Simulation summary

a-ZrO₂ on a-Al₂O₃, Zr atom (bonded to 6 O at 2.07 to 2.61 Å; 2.2 Å from the defect's centre; 1.6 Å into the amorphous ZrO2 from the interface) at an O vacancy (charge +1; spin moment 1 μB; 1.8 Å into the amorphous ZrO2 from the interface) in a stack; r2SCAN ΔSCF on HSE06 geometries (remark: atoms' shifts narrowly missed their lab check; one small model of the interface; the mean of any spin-split line); ΔBE(Zr 3d) vs. the interior mean of defect-free amorphous ZrO₂ -0.83 eV